Calculated properties

Crystal  Symmetry  Functional  Formation energy [eV per atom]
ordered In2.5Al0.5Cl4  F-43m  r2SCAN+rVV10  -1.20
ZnNaK2H5  I4/mcm  r2SCAN  -0.26
Sr3Tl2Cl8  C2/m  r2SCAN+rVV10  -2.31
YbBPO5  P3221  r2SCAN  -2.81
IrCoSc  Imma  r2SCAN  -0.65
Ga2Cu5Ti  P4/mmm  r2SCAN  -0.15
RbPbC2O6  C2/c  r2SCAN  -1.49
ZnRh5  C2/m  r2SCAN  -0.10